polar o-phase (Pca21) ZrO2 (011) film with 8 layers of metal ions and vacuum on both sides, polar axis along c, 5 H2O adsorbed on each surface per 38 Å² cell by r2SCAN+rVV10 (remark: not checked against measurements; some molecules are loosely bound and turn easily; sensitive to the arrangement of H; the k-mesh can miss a band edge) → depth of the bulk conduction band minimum below the vacuum level of the positive polar face 0.85 eV, bulk-referenced electron affinity (negative polarization face) 2.92 eV
polar o-phase (Pca21) HfO2 (011) film with 8 layers of metal ions and vacuum on both sides, polar axis: c, biaxial strain: +1.5%, adsorbates per 38 Å² cell: 1 OH⁻ (positive face) + 1 H⁺ (negative face) by HSE06 on r2SCAN+rVV10 geometries (remark: not checked against measurements; sensitive to the arrangement of H; the k-mesh can miss a band edge) → depth of the bulk conduction band minimum below the vacuum level of the positive polar face 2.28 eV, bulk-referenced electron affinity (negative polarization face) 0.53 eV